* tetragonal SrPdAuAsBi [No. 129]: DFT (PBEsol) D(E) averaged from about 0.4 eV below to about 0.4 eV above E_F 0.416 states/eV per atom
* tetragonal Sc2Rh5P2 [No. 123], neutral Rh self-interstitial, 36-atom cell: LAK D(E) averaged from about 0.4 eV below to about 0.4 eV above E_F 0.419 states/eV per atom
* tetragonal MnFe4Pt4Ni [No. 99], Ru at the Fe position (site 2 of 4), 12.5% Ru: r2SCAN meta-GGA (remark: not the ground state) D(E) averaged from about 0.4 eV below to about 0.4 eV above E_F 0.654 states/eV per atom, spin polarisation in the vicinity of the Fermi level -33.68 %, cell spin magnetic moment 34.41 μ_B, largest on-site spin moment 3.875 μ_B
* cubic molybdenum (Mo) [No. 229]: OFR2 D(E) averaged from about 0.4 eV below to about 0.4 eV above E_F 0.680 states/eV per atom
* rhombohedral Sc2SeS [No. 160], neutral Sc vacancy (site 2 of 2), 52-atom cell: DFT (PBEsol) (remark: doubtful: the average over energy may be far from the value at the Fermi level itself, and can even change the other way) D(E) averaged from about 0.4 eV below to about 0.4 eV above E_F 0.335 states/eV per atom
* cubic Fe2CoGe [No. 216], Mo at the Ge position, 12.5% Mo: r2SCAN+rVV10 D(E) averaged from about 0.4 eV below to about 0.4 eV above E_F 0.564 states/eV per atom, spin polarisation in the vicinity of the Fermi level -29.36 %, cell spin magnetic moment 46.03 μ_B, largest on-site spin moment 2.944 μ_B
* monoclinic Fe2Co3Pt2 [No. 12]: HISS D(E) averaged from about 0.4 eV below to about 0.4 eV above E_F 0.265 states/eV per atom, spin polarisation in the vicinity of the Fermi level -14.31 %, largest on-site spin moment 3.452 μ_B
* MgSn2 [R32]: r2SCAN meta-GGA (remark: doubtful) D(E) averaged from about 0.4 eV below to about 0.4 eV above E_F 0.413 states/eV per atom
* orthorhombic La2NiGa8 [No. 65], Sc at the La position, 1 in 6: HSE06 hybrid DFT D(E) averaged from about 0.4 eV below to about 0.4 eV above E_F 0.345 states/eV per atom
* La2ZrTiSi2 [P-4m2]: HSEsol D(E) averaged from about 0.4 eV below to about 0.4 eV above E_F 0.810 states/eV per atom
* MgTiFe4 [F-43m], Zr substituting for Ti, 1 in 4: r2SCAN meta-GGA (remark: doubtful) D(E) averaged from about 0.4 eV below to about 0.4 eV above E_F 0.772 states/eV per atom, spin polarisation in the vicinity of the Fermi level -51.29 %, cell spin magnetic moment 30.73 μ_B, largest on-site spin moment 2.532 μ_B
* tetragonal MgLaZn2In [No. 119]: BEEF-vdW D(E) averaged from about 0.4 eV below to about 0.4 eV above E_F 0.600 states/eV per atom
* monoclinic HfZr3N4 [No. 12], C at the N position (next to 1 Hf and 5 Zr), 25% C: MGGAC D(E) averaged from about 0.4 eV below to about 0.4 eV above E_F 0.274 states/eV per atom
* WPt [Amm2]: BEEF-vdW D(E) averaged from about 0.4 eV below to about 0.4 eV above E_F 0.610 states/eV per atom
* hexagonal americium(III) chloride (AmCl3) [No. 176], neutral Li in an interstitial position, 24-atom cell: PBEsol+U (remark: doubtful) D(E) averaged from about 0.4 eV below to about 0.4 eV above E_F 0.327 states/eV per atom, spin polarisation in the vicinity of the Fermi level 100 %
* tetragonal TiVNi2Si4 [No. 139]: WC D(E) averaged from about 0.4 eV below to about 0.4 eV above E_F 0.645 states/eV per atom
* trigonal HfZr4NbN6 [No. 156], S at the N position (site 5 of 6), 1 in 18: HSE06 hybrid DFT D(E) averaged from about 0.4 eV below to about 0.4 eV above E_F 0.287 states/eV per atom
* tetragonal Ca2Zn3Ga4Si [No. 115]: r2SCAN+SOC D(E) averaged from about 0.4 eV below to about 0.4 eV above E_F 0.229 states/eV per atom
* hexagonal Ca2Cu3Ga [No. 194], neutral Ca vacancy, 36-atom cell: DFT (PBEsol) D(E) averaged from about 0.4 eV below to about 0.4 eV above E_F 0.477 states/eV per atom
* cubic PtIn2 [No. 225], Cd at the Pt position, 12.5% Cd: r2SCAN meta-GGA D(E) averaged from about 0.4 eV below to about 0.4 eV above E_F 0.387 states/eV per atom
* tetragonal CaZn2Sn2 [No. 129], neutral Zn vacancy (5-fold site), 30-atom cell: HSE06 hybrid DFT D(E) averaged from about 0.4 eV below to about 0.4 eV above E_F 0.219 states/eV per atom
* rock-salt cadmium(II) oxide, Br at the O position, 1 in 16: DFT (PBEsol) D(E) averaged from about 0.4 eV below to about 0.4 eV above E_F 0.039 states/eV per atom
* monoclinic TiNb2Co4Ag [No. 12]: DFT (PBEsol) D(E) averaged from about 0.4 eV below to about 0.4 eV above E_F 0.863 states/eV per atom, spin polarisation in the vicinity of the Fermi level 11.76 %, largest on-site spin moment 0.919 μ_B, mixing energy relative to Ti3Co4Ag and Nb3Co4Ag in the R-3m structure -11.85 meV per atom
* monoclinic Pt2Ga3 [No. 12]: r2SCAN meta-GGA D(E) averaged from about 0.4 eV below to about 0.4 eV above E_F 0.223 states/eV per atom